Task: estimate the RPBE ΔSCF on r²SCAN+rVV10 geometries result for a surface Co atom (bonded to 9 Co, and to O of the adsorbate; 0.2 Å above the adsorbate-free surface's top heavy atom) beside intact adsorbed BuOH on bare Co(0001) (coverage 1.19 per nm²) (remark: its lab check passed, but had no case like this; its calibration, in a metal, may not carry over; about the mean of a spin-split line).
Answer: binding energy of the Co 2p3/2 photoemission line (zero at the Fermi level, calibrated using one measured line) 778.15 eV